Simulation summary

Q: What does DD-RSH-CAM give for Gd on Hf's site in HfZrO4 (Cmmm)?
A: The Gd displacement from the ideal lattice site, charge state +1 is 0.04 Å.